DFT results

1. Cr1 Se2 Te4 W2 (P3m1, #156), magnetic moments reversed on every other (0001) plane: r2SCAN+rVV10 (remark: doubtful: the cells may differ in a second way, such as a distortion that only some of them made, so their differences needn't come from the stated change) energy relative to the ferromagnetic start -0.13 meV per Cr atom
2. Ca1 Mg1 Rb2 Sb2 (P-4m2, #115), ε_[001] = +0.5%, uniaxial: SCAN0 calculated band gap 2.64 eV
3. Co1 Fe4 Ti1 (F-43m, #216): DFT (r2SCAN) (remark: doubtful) magnetic moment 1.75 μB per atom
4. Hg1 Se2 Te4 Zn5 (P3m1, #156): AM05 formation energy -0.41 eV per atom
5. Al9 N2 Tl3 (P-3m1, #164): DFT (r2SCAN) density of states within about 0.4 eV of the Fermi level 0.331 states/eV per atom
6. Fe1 Nb1 Ti3 (C2/m, #12), external pressure of 8 GPa: DFT (r2SCAN) volume 14.8 Å³ per atom
7. Hg1 Na2 S2 Sn1 Te2 (Fmm2, #42): DFT-PBEsol volume 31.9 Å³ per atom
8. MgTi2O4 (Cmcm), +3% biaxial strain in the (001) plane: GFN1-xTB (tight binding) volume 9.2 Å³ per atom
9. Mn3Pt7 (C2/m): DFT (r2SCAN) density of states within about 0.2 eV of the Fermi level 0.714 states/eV per atom, spin polarisation near the Fermi level 13.70 %, largest spin moment on one atom 4.088 μB
10. O6 Ru1 Ti2 (P312, #149), biaxially strained by +1.5% in the (0001) plane: DFT (r2SCAN) strain normal to the (0001) plane -1.710 %
11. Li4 O5 U1 (I4/m, #87): DFT (r2SCAN) formation energy -2.71 eV per atom; vs lab value: formation enthalpy = -2639.4 kJ/mol, or -2.7356 eV/atom (298.15 K, solution calorimetry)
12. Hf2V3Co (R-3m), at 5 GPa: DFT-PBEsol volume 14.6 Å³ per atom
13. Ba1 O3 Tl1 (Pm-3m, #221): DFT-PBEsol Poisson's ratio (Hill average) 0.291, longitudinal speed of sound in a polycrystal 4.587 km/s, transverse speed of sound in a polycrystal 2.491 km/s, elastic Debye temperature 331.1 K
14. F (R-3m, #166), external pressure of 4 GPa: rVV10 (remark: doubtful: two programs disagree under rVV10) hole mass (harmonic mean over directions) 2.590 m_e
15. Ba2 O7 P2 (C2/m, #12): DFT (r2SCAN) median energy of the optical transitions 12.71 eV
16. Pd1 Te1 (Fm-3m, #225): PET-OMAD-S (machine-learned potential) shear modulus (Hill average) 28.01 GPa, Young's modulus (Hill average) 77.43 GPa, energy relative to the P63/mmc structure 97.02 meV/atom, Poisson's ratio (Hill average) 0.382